First-principles data

RPBE//rev-vdW-DF2 predicts that the surface reaction CHCC_ads → CH_ads + C2_ads at the Al-terminated (001) surface of θ-CuAl2 (remark: the surface itself rearranges) has an activation barrier from the adsorbed reactant of 1.50 eV.

DD-PBE0 gives an O vacancy holding one H in amorphous In-Ga-Zn oxide (In:Ga:Zn = 3:2:1) (mean over sites, Fermi level at the conduction band minimum, against ½O2 and ½H2) (remark: a learned potential made the glass; not checked against measurements) a formation energy (charge +1) of 3.45 eV.

rev-vdW-DF2 predicts that the reaction MoCp(CO)(NO)* → Mo(CO)(NO)* + (Cp)* on Mo(321) (remark: this method missed its lab check; the barrier may be too low, as DFT didn't follow the whole path; the saddle is mainly another motion than the bond's breaking) has an activation barrier from the adsorbed reactant of 0.21 eV.

r2SCAN+rVV10 gives lutetium-doped GaN, hexagonal BN-like polymorph with planarity enforced, 16.7% cation-site doping (fully relaxed, single Ga40Lu8N48 SQS) (remark: not checked against measurements) a lattice constant a of 3.405 Å and a lattice constant c of 4.681 Å.

ωB97M-V//ωB97X-D3(BJ) predicts that the gas-phase dissociation AgH → Ag + H (remark: not checked against measurements) has a bond dissociation energy at 0 K of 2.37 eV.

r2SCAN ΔSCF gives a hydroxyl's O at interstitial H (charge +1) in In-Ga-Zn oxide (amorphous, 2:2:1 metal atomic ratio) (remark: a learned potential made the glass; without the cell's charged background, about 0.2 eV higher per unit of positive charge; some sites include a lasting rearrangement of the glass) a core-level O 1s binding-energy shift (relative to its element's mean in the defect-free film, mean over 32 sites) of 1.41 eV, a core-level O 1s binding-energy shift (relative to its element's mean in the defect-free film, lowest of 32 sites) of 0.70 eV, a core-level O 1s binding-energy shift (relative to its element's mean in the defect-free film, highest of 32 sites) of 2.24 eV, a core-level O 1s binding-energy shift (relative to its element's mean in the defect-free film, mean over the 3 sites where it's bonded to 2 Ga) of 1.57 eV, a core-level O 1s binding-energy shift (relative to its element's mean in the defect-free film, mean over the 3 sites where it's bonded to 1 Ga and 1 Zn) of 1.38 eV and a core-level O 1s binding-energy shift (relative to its element's mean in the defect-free film, mean over the 3 sites where it's bonded to 2 In and 1 Ga) of 1.88 eV.

transition-state theory on r2SCAN+rVV10 predicts that the reaction O-H* + Hf(OtBu)4 → O-Hf(OtBu)3* + tBuOH (Hf(OtBu)4 = tetrakis(tert-butoxo)hafnium) at a full inhibitor layer of bis(dimethylamino)dimethylsilane (bound by SiMe2(NMe2)2 + H* → SiC4H12N* + C2H7N; 2.1 per nm²) on non-crystalline SiO2 with 4.1 surface OH groups per square nanometer (cell footprint 1.45 nm², gas pressure set to 10 Pa) (remark: not checked against measurements; crowded by its periodic images; one patch of a glass that a learned potential made; the slab has a lower form; with estimated vibrations) has a Arrhenius activation energy of the reaction from the adsorbed state (250 °C) of 1.54 eV, a log10 of the prefactor of the reaction from the adsorbed state in s⁻¹ (250 °C) of 10.8 and a log10 of the rate constant of the reaction from the adsorbed state in s⁻¹ (250 °C) of -4.0.

LAK on r2SCAN geometries gives a Ga atom (neighbours O at 1.80, 1.84 and 1.93 Å; H at 1.58 Å; nearest metal Zn at 2.95 Å; 1.58 Å from the defect) at an O vacancy holding one H (charge +1; as H on metal; the missing O was bonded to 1 In, 1 Ga and 2 Zn; nearest metals Ga at 1.7 Å, Zn at 2.1 Å, In at 2.5 Å, Zn at 2.8 Å and Zn at 3.5 Å) in In-Ga-Zn oxide (amorphous, 4:2:3 metal atomic ratio) (remark: such values missed their lab check; a learned potential made the glass) a quadrupole coupling C_Q of ⁷¹Ga of 22.9 MHz and a field-gradient asymmetry η of 0.39.

B3LYP-D4/C-PCM with no outer waters predicts that aqueous [TeO2(OH)4]²⁻ (octahedral, singlet) has a highest harmonic wavenumber of 3759 cm-1.

RPBE gives S on Si's site in B20 CoSi in P213 (remark: not checked against measurements) a relaxation volume of 1.0 Å³, a slope of the formation energy with tensile biaxial strain in the (001) plane of -16 meV/% and a slope of the formation energy with tensile strain under uniaxial stress along [100] of -6 meV/%.

DFT-r2SCAN gives an O atom (bonded to 3 In and 1 Zn; 3.62 Å from the defect) at interstitial H (charge -1; as H on metal; nearest metals Ga at 1.6 Å, Zn at 2.4 Å, In at 2.7 Å, In at 3.3 Å and In at 3.3 Å) in In-Ga-Zn oxide (amorphous, 2:1:1 metal atomic ratio) (remark: such values missed their lab check; a learned potential made the glass; usually not the lowest form at this charge) a quadrupole coupling C_Q of ¹⁷O of -3.01 MHz and a field-gradient asymmetry η of 0.47.

B2GP-PLYP-D3(BJ)//ωB97X-D3(BJ) predicts that the ionizing collision of an electron with a free BClI2 molecule producing BClI + I⁺ + 2e (remark: not checked against measurements) has a thermochemical threshold energy at 0 K of 13.62 eV.

PBE0-D3(BJ) predicts that the gas-phase reaction Ti(OiPr)4 → Ti(OiPr)3 + OiPr (remark: not checked against measurements) has a bond dissociation enthalpy at 298 K of 390.6 kJ/mol and a reaction entropy at 298 K and 1 bar of 234 J/(mol K).

ωB97X-D3(BJ) gives the transition state of the gas-phase protolysis Pt(CH3)3Cp + HCl → Pt(CH3)2CpCl + CH4 (singlet path, step 2 of 2) a H-C distance (bond that the reaction forms) of 1.16 Å and a H-C Mayer bond order (bond that the reaction forms) of 0.71.

ωB97X-D3(BJ) gives gaseous V(NH2)4⁻ (triplet, anion of: tetraamidovanadium) a zero-point energy of 2.645 eV.

PBEsol on r2SCAN geometries predicts that interstitial Ni (Ni(i)) diffusion in Mo2C in #60 (cell edges ordered a < c < b) (remark: not checked against measurements) has a migration barrier (within the (010) plane) of 1.60 eV, a migration barrier (in all three dimensions) of 1.70 eV and a solution energy at the highest saddle (against bulk Ni) of 4.71 eV.

DFT-r2SCAN predicts that Lu-substituted Ga0.75Sc0.25N in the rocksalt structure (Lu cation-site fraction 8.33%) (fully relaxed, single Ga32Sc12Lu4N48 SQS) (remark: the same calculation in r2SCAN+rVV10 missed its lab check) has an energy relative to the wurtzite phase of 436.8 meV per formula unit.

r2SCAN+rVV10 predicts that Al-doped, O-deficient tetragonal HfO2 (P42/nmc) with Al on 12.5% of cation sites and compensating vacancies on 3.12% of O sites (+2% biaxial strain relative to the polar phase's (111) plane, lowest-energy orientation for this phase, one Hf28Al4O62 SQS cell) (remark: the tetragonal cell is distorted, and is tetragonal only on average) has an effective coordination number of Al of 4.5, a mean bond length of Al of 1.829 Å, an effective coordination number of Hf of 6.3, a mean bond length of Hf of 2.120 Å, an effective coordination number of O of 3.0 and a mean bond length of O of 2.072 Å.

optB88-vdW//rev-vdW-DF2 predicts that surface-bound CH3NCH2 on silicon-terminated TaSi2(10-12) (remark: the same calculation in rev-vdW-DF2 missed its lab check) has an adsorption energy (negative if bound) of -1.94 eV and a formation energy (against CH4(g), NH3(g) and H2(g)) of 1.11 eV.

DFT-r2SCAN gives an H atom (neighbours Zn at 1.75 Å (which has 3 O), Zn at 1.82 Å (3 O); nearest O at 2.48 and 2.60 Å) at interstitial H (charge 0; as H on metal; nearest metals Zn at 1.7 Å, Zn at 1.8 Å, Ga at 3.1 Å, Zn at 3.4 Å and Ga at 3.6 Å) in InGaZnO4 in a low-density amorphous state at 5.53 g/cm³ (remark: a learned potential made the glass; the structure isn't a minimum in HSE06; this form is never the stable one in HSE06) a net s spin on the atom (in its PAW sphere) of 0.145 electrons.

r2SCAN on HSE06 geometries gives N incorporated on the O sublattice paired with C incorporated on the O sublattice (NO–CO) in alpha-Al2O3 (charge +1, spin 1, about C1 symmetry, nucleus: C with 1 N at 1.37 Å and 3 Al at 2.02 to 2.14 Å, part of the defect and with the most spin) (remark: the ground state is unsure; in a test radical the isotropic part was over 25% off the all-electron value) an isotropic ¹³C hyperfine coupling a of 62.1 MHz and an axial ¹³C hyperfine coupling b (A∥ = a + 2b) of -28.6 MHz.

r2SCAN+rVV10 predicts that a free-standing (010) film of 3 cation layers cut from brookite (Pbca) TiO2 (indexed on a 9.2 × 5.4 × 5.1 Å cell, bare) (remark: not checked against measurements) has a mean bond length in cation layer 1 (counted from the surface, mean of both faces) of 1.869 Å and a mean bond length in cation layer 2 (counted from the surface, mean of both faces) of 1.924 Å.

r2SCAN on r2SCAN+rVV10 geometries predicts that intact adsorbed trisilylamine on clean NiSi(010) slab (Miller indices referred to the Pnma cell with b shortest) (θ = 0.89 nm⁻²) (remark: the thin slab distorts; the surface is metastable, as it has a lower form; partly dissociated, with a bond stretched by over 18%; at best metastable, as a reacted form is lower) has a work function with the adsorbate of 4.16 eV.

rev-vdW-DF2 predicts that one Hf atom on suspended single-layer 1H-TaS2 containing one Ta vacancy (at the minimum-energy position) has a distance from the sheet's mid-plane of 0.00 Å, a Bader charge of Hf of 1.96 e, a Hirshfeld moment of Hf of 0.00 μB, a net spin moment of 0 μB, a shortest Hf-S distance of 2.53 Å and a shortest Hf-Ta distance of 3.41 Å.

r2SCAN+rVV10 predicts that the reaction C2H4(g) → C2H4* (addition to dangling bonds; one C atom bonds to each site) at two top atoms that surface each other across a trough (bare Si and bare C) on otherwise H-covered 4H-SiC(11-20) (1.07 nm² cell) (remark: this method missed its lab check on barriers; no saddle was found) has an activation barrier (from the start of the path) of 0.00 eV.

r2SCAN+rVV10//rev-vdW-DF2 predicts that SiH3F on a tetragonal MoSi2(110) surface terminated by both Mo and Si atoms (remark: the same calculation in rev-vdW-DF2 missed its lab check on binding energies) has a harmonic free energy of adsorption at 10 Pa (200 °C) of -0.36 eV, a harmonic free energy of adsorption at 10 Pa (300 °C) of -0.11 eV and a harmonic free energy of adsorption at 10 Pa (400 °C) of 0.13 eV.

r2SCAN on HSE06 geometries predicts that As incorporated on the N sublattice (AsN) in β-Si3N4 (charge -1, spin 1/2, on the N site with 3 Si at a mean 1.74 Å, about C1 symmetry, nucleus: Si with 4 N at 1.70 to 1.73 Å, 4.75 Å from the atom with the most spin) (remark: this charge is never the stable one; the isotropic part lacks core polarization) has an isotropic ²⁹Si hyperfine coupling a of -75.6 MHz and an axial ²⁹Si hyperfine coupling b (A∥ = a + 2b) of -3.50 MHz.

DFT-HSE06 gives a Ga dangling bond (backed by three N) near the interface of Si3N4 on the polar faces of GaN (0.6 Å into the GaN from interface 1, the Ga face, (0001), of GaN against Si3N4, total charge 0, reaction: Ga• + H2O → Ga-OH + H) (remark: one path at one site in one model; the bonds that change differ from those named; the released atom ends up bonded, not free; not checked against measurements) an energy of the transition state relative to the neutral dangling bond alone and H2O in the gas of 0.92 eV.

optB88-vdW//rev-vdW-DF2 gives the surface reaction IrH(PF3)4* → Ir(PF3)4* + H* on the Si-terminated IrSi(011) surface (axes b < a < c) (remark: the same calculation in rev-vdW-DF2 missed its lab check; the barrier may be too low, as DFT didn't follow the whole path) an activation barrier from the adsorbed reactant of 0.31 eV and an energy of the transition state relative to the gas-phase reactant of -0.86 eV.

HSE06 on r2SCAN geometries gives a Zn atom (neighbours O at 1.85, 1.88 and 1.93 Å; nearest metal Zn at 2.81 Å; 2.71 Å from the defect) at interstitial H (charge +1; as a hydroxyl; nearest metals Ga at 2.4 Å, Zn at 2.6 Å, Zn at 2.7 Å, Zn at 2.8 Å and Ga at 3.2 Å) in In-Ga-Zn oxide (amorphous, 1:3:6 metal atomic ratio) (remark: such values missed their lab check; a learned potential made the glass) a quadrupole coupling C_Q of ⁶⁷Zn of 55.6 MHz and a field-gradient asymmetry η of 0.29.

rev-vdW-DF2//r2SCAN+rVV10 predicts that the reaction MoCl5 → MoCl4* + Cl* at a full inhibitor layer of aniline (bound by aniline → C6H6N* + ½ H2; 1.9 per nm²), less one molecule per cell, on clean Ru(0001) (cell footprint 1.57 nm²) (remark: not checked against measurements; its electronic state is in doubt; other bonds change too) has a reaction energy (from the separated reactants to the adsorbed products) of -5.94 eV.

DD-RSH-CAM predicts that Cu on Li's site in ferroelectric LiTaO3 in R3c has a distance from the Cu atom to its nearest neighbour, O (charge +4) of 1.91 Å, a displacement of the Cu atom from the lattice site (charge +4) of 0.18 Å, a distance from the Cu atom to its nearest neighbour, O (charge +3) of 1.95 Å, a displacement of the Cu atom from the lattice site (charge +3) of 0.25 Å, a distance from the Cu atom to its nearest neighbour, O (charge +2) of 1.98 Å and a displacement of the Cu atom from the lattice site (charge +2) of 0.27 Å.